{"formula": "monoclinic zirconium oxide", "sg": "P2₁/c", "case": "zirconium vacancy (V(Zr)), charge -1, spin 1/2, about C1 symmetry, nucleus: Zr with 7 O at 1.92 to 2.75 Å, 2.75 Å from the atom with the most spin", "xc": "HSE06", "remark": "the state is in doubt; the isotropic part is numerically unsure by about 3 MHz; the isotropic part lacks core polarization", "smallest-magnitude principal value of the ⁹¹Zr hyperfine tensor [MHz]": 2.13, "⁹¹Zr principal hyperfine coupling constant of intermediate magnitude [MHz]": 2.29, "zirconium-91 principal hyperfine coupling (largest in magnitude) [MHz]": 2.48}